Calculated properties

ordered Sn<sub>0.4</sub>Si<sub>0.2</sub>Ge<sub>0.4</sub> (P1), point defect Sn<sub>i</sub><sup>×</sup>, 30-atom cell | DFT-LDA | density of states within about 0.4 eV of the Fermi level 0.178 states/eV per atom
GaRu<sub>3</sub>Ti<sub>2</sub> (P4/mmm), point defect V<sub>Ru</sub><sup>×</sup> (next to 8 Ti), 24-atom cell | DFT (PBEsol) (remark: doubtful) | density of states within about 0.4 eV of the Fermi level 0.558 states/eV per atom
(11-20)-oriented CuSiY surface (P-6m2), 8.1 Å film | TM (remark: doubtful: it includes the strain energy of another functional's geometry) | surface energy 1.84 J/m²
(010)-oriented AlCo<sub>2</sub>Zr<sub>2</sub> surface (Immm), 10.4 Å film | r²SCAN+rVV10 | surface energy 2.43 J/m²